Formula, System, Method, Remark, Total ionization cross section at an incident electron energy of 8 eV [Å²], Total ionization cross section at an incident electron energy of 10 eV [Å²], Total ionization cross section at an incident electron energy of 12 eV [Å²], Total ionization cross section at an incident electron energy of 15 eV [Å²], Total ionization cross section at an incident electron energy of 20 eV [Å²], Total ionization cross section at an incident electron energy of 30 eV [Å²]
gaseous Mo(NH3), name: amminemolybdenum, binary-encounter-Bethe (BEB) theory on G0W0 levels//ωB97X-D3(BJ), not checked against measurements; a ground state's spin is unsure, 1.36, 3.05, 4.44, 6.15, 8.23, 10.6
gaseous TePh2, name: diphenyltellurium, binary-encounter-Bethe (BEB) theory on G0W0 levels//ωB97X-D3(BJ), not checked against measurements, 0.226, 1.41, 3.70, 7.89, 15.2, 25.4
gaseous SnMe2(tBu), name: (tert-butyl)dimethyltin, binary-encounter-Bethe (BEB) theory on G0W0 levels//ωB97X-D3(BJ), not checked against measurements, 0.135, 0.733, 1.77, 4.29, 9.88, 17.4
gaseous SnH2(PH3), name: dihydrido(phosphine)tin, binary-encounter-Bethe (BEB) theory on G0W0 levels//ωB97X-D3(BJ), not checked against measurements, 0.00197, 0.828, 2.04, 3.83, 6.72, 9.85